Computed values

silicon-I, vacancy complexed with H at an interstitial site (V_Si–Hᵢ), charge +1, C3v symmetry, local vibrational mode: the highest of 2, mainly a stretch of Si-H by r2SCAN meta-GGA => share of the mode's kinetic energy (on the defect's H) 0.97, share of the mode's kinetic energy (on a Si 1.48 Å from the defect's H) 0.03, angle of the motion from a ⟨111⟩ direction (for the defect's H) 0 degrees
InGaZnO₄ (IGZO) [P2/m], substitutional Mg on the Zn site complexed with substitutional Si on the Ga site (Mg_Zn–Si_Ga), Ga and Zn ordered in rows, charge +1, C1 symmetry, local vibrational mode: the 3rd highest of 4, mostly of atoms other than the defect's Si by r2SCAN meta-GGA => share of the mode's kinetic energy (on an O 1.68 Å from the defect's Si) 0.61, share of the mode's kinetic energy (on an O 1.66 Å from the defect's Si, the higher in share of 2 such) 0.11, share of the mode's kinetic energy (on an O 1.66 Å from the defect's Si, the lower in share of 2 such) 0.10, share of the mode's kinetic energy (on the defect's Si) 0.09, share of the mode's kinetic energy (on an O 1.63 Å from the defect's Si) 0.05
4H-silicon carbide, H at an interstitial site (Hᵢ), 4H polytype, charge +1, Cs symmetry, local vibrational mode: the 3rd highest of 3, mostly of atoms other than the defect's H, in a phonon gap by r2SCAN meta-GGA => share of the mode's kinetic energy (on a C 1.11 Å from the defect's H) 0.61, share of the mode's kinetic energy (on a nearby Si) 0.08, share of the mode's kinetic energy (on the defect's H) 0.04
HfZrO4 [Pc], vacancy of O next to interstitial H, polar orthorhombic phase, Hf and Zr in alternate (001) planes, charge -2, at a 3-fold site of O, C1 symmetry, local vibrational mode: the 2nd highest of 2 by r2SCAN meta-GGA => share of the mode's kinetic energy (on the defect's H) 0.98
β-silicon nitride, substitutional B on the Si site complexed with substitutional C on the Si site (B_Si–C_Si), charge 0, C1 symmetry, local vibrational mode: the 2nd highest of 5 by r2SCAN meta-GGA (remark: may lie within the host's longitudinal optical band) => share of the mode's kinetic energy (on the defect's C) 0.50, share of the mode's kinetic energy (on an N 1.42 Å from the defect's C) 0.13, share of the mode's kinetic energy (on an N 1.34 Å from the defect's C) 0.05, share of the mode's kinetic energy (on an N 1.44 Å from the defect's C) 0.04, share of the mode's kinetic energy (on an N 1.56 Å from the defect's B) 0.03, angle of the motion from the c axis (for the defect's C) 3 degrees
bixbyite indium(III) oxide [Ia3̄], substitutional Ga on the In site complexed with H at an interstitial site (Ga_In–Hᵢ), charge +1, C1 symmetry, local vibrational mode: the highest of 4, mainly a stretch of O-H by r2SCAN meta-GGA => share of the mode's kinetic energy (on the defect's H) 0.94, share of the mode's kinetic energy (on an O 0.98 Å from the defect's H) 0.06, angle of the motion from a ⟨111⟩ direction (for the defect's H) 8 degrees
zinc-blende gallium(III) arsenide [F4̄3m], substitutional S on the As site complexed with substitutional Si on the As site (S_As–Si_As), charge 0, Cs symmetry, local vibrational mode: the highest of 3 by r2SCAN meta-GGA => share of the mode's kinetic energy (on the defect's Si) 0.79, share of the mode's kinetic energy (on a Ga 2.37 Å from the defect's Si, the higher in share of 2 such) 0.10, share of the mode's kinetic energy (on a Ga 2.37 Å from the defect's Si, the lower in share of 2 such) 0.10, angle of the motion from a ⟨110⟩ direction (for the defect's Si) 1 degrees
baddeleyite-type hafnia, substitutional Ti on the Hf site complexed with the O self-interstitial (Ti_Hf–Oᵢ), charge +2, C1 symmetry, local vibrational mode: the only one by r2SCAN meta-GGA (remark: may lie within the host's longitudinal optical band) => share of the mode's kinetic energy (on the defect's O) 0.48, share of the mode's kinetic energy (on an O 1.46 Å from the defect's O) 0.29, share of the mode's kinetic energy (on an O 1.48 Å from the defect's O) 0.19
low quartz (silicon dioxide), substitutional C on the Si site complexed with H at an interstitial site (C_Si–Hᵢ), charge -1, C1 symmetry, local vibrational mode: the 4th highest of 6, in a phonon gap by r2SCAN meta-GGA => share of the mode's kinetic energy (on the defect's C) 0.28, share of the mode's kinetic energy (on an O 1.40 Å from the defect's C, the higher in share of 2 such) 0.21, share of the mode's kinetic energy (on an O 1.40 Å from the defect's C, the lower in share of 2 such) 0.18, angle of the motion from the c axis (for the defect's C) 89 degrees
β-gallium(III) oxide [C2/m], substitutional C on the O site (C_O), charge 0, at a 3-fold site of O, Cs symmetry, local vibrational mode: the only one by r2SCAN meta-GGA (remark: may lie within the host's longitudinal optical band) => share of the mode's kinetic energy (on the defect's C) 0.87, share of the mode's kinetic energy (on a Ga 1.97 Å from the defect's C) 0.02, share of the mode's kinetic energy (on an O 1.62 Å from the defect's C) 0.02
Si2N2O [Cmc21], N on O's site, charge -1, Cs symmetry, local vibrational mode: the highest of 2, an asymmetric Si-N-Si stretch by r2SCAN meta-GGA => share of the mode's kinetic energy (on the defect's N) 0.75, share of the mode's kinetic energy (on a Si 1.62 Å from the defect's N, the higher in share of 2 such) 0.09, share of the mode's kinetic energy (on a Si 1.62 Å from the defect's N, the lower in share of 2 such) 0.09
MgO [Fm-3m], B on Mg's site next to Na on Mg's site, charge 0, Cs symmetry, local vibrational mode: the 3rd highest of 4, mostly of atoms other than the defect's B and Na by r2SCAN meta-GGA => share of the mode's kinetic energy (on an O 1.43 Å from the defect's B) 0.34, share of the mode's kinetic energy (on an O 1.40 Å from the defect's B, the higher in share of 2 such) 0.30, share of the mode's kinetic energy (on an O 1.40 Å from the defect's B, the lower in share of 2 such) 0.30, share of the mode's kinetic energy (on the defect's B) 0.04
alpha-aluminum oxide, substitutional C on the O site complexed with H at an interstitial site (C_O–Hᵢ), charge -1, C1 symmetry, local vibrational mode: the 2nd highest of 4, a bend or wag of H across its bond to C by r2SCAN meta-GGA => share of the mode's kinetic energy (on the defect's H) 0.94, angle of the motion from the c axis (for the defect's H) 44 degrees
hexagonal lanthana, H at an interstitial site complexed with H at an interstitial site (Hᵢ–Hᵢ), charge +2, at a 4-fold site of O, C1 but nearly Cs symmetry, local vibrational mode: the 6th highest of 6, shared by the defect's H and H by r2SCAN meta-GGA => share of the mode's kinetic energy (on the other of the defect's two H) 0.81, share of the mode's kinetic energy (on one of the defect's two H) 0.17, angle of the motion from the c axis (for the other of the defect's two H) 30 degrees
hexagonal gallium(III) nitride, substitutional Sc on the Ga site complexed with H at an interstitial site (Sc_Ga–Hᵢ), charge +1, Cs symmetry, local vibrational mode: the 4th highest of 5, mostly of atoms other than the defect's H, in a phonon gap by r2SCAN meta-GGA => share of the mode's kinetic energy (on an N 1.02 Å from the defect's H) 0.62, share of the mode's kinetic energy (on a nearby Sc) 0.15, share of the mode's kinetic energy (on the defect's H) 0.04, share of the mode's kinetic energy (on a nearby N) 0.04
zinc-blende SiGe [F-43m], interstitial H next to interstitial O, an ordered alloy, charge -1, Cs symmetry, local vibrational mode: the 7th highest of 8, in a phonon gap by r2SCAN meta-GGA => share of the mode's kinetic energy (on a Si 1.60 Å from the defect's H) 0.34, share of the mode's kinetic energy (on the defect's O) 0.26, share of the mode's kinetic energy (on a nearby Si) 0.14, share of the mode's kinetic energy (on a nearby Ge, the higher in share of 2 such) 0.04, share of the mode's kinetic energy (on a nearby Ge, the lower in share of 2 such) 0.04, share of the mode's kinetic energy (on a Ge 1.81 Å from the defect's O) 0.02
monoclinic zirconium dioxide [P2₁/c], substitutional Si on the Zr site complexed with H at an interstitial site (Si_Zr–Hᵢ), charge +1, C1 symmetry, local vibrational mode: the highest of 6, mainly a stretch of O-H by r2SCAN meta-GGA => share of the mode's kinetic energy (on the defect's H) 0.94, share of the mode's kinetic energy (on an O 0.99 Å from the defect's H) 0.06
zinc-blende GaP [F-43m], Zn on Ga's site next to interstitial H, charge 0, C3v symmetry, local vibrational mode: the highest of 4, mainly a stretch of P-H by r2SCAN meta-GGA => share of the mode's kinetic energy (on the defect's H) 0.97, share of the mode's kinetic energy (on a P 1.41 Å from the defect's H) 0.03, angle of the motion from a ⟨111⟩ direction (for the defect's H) 0 degrees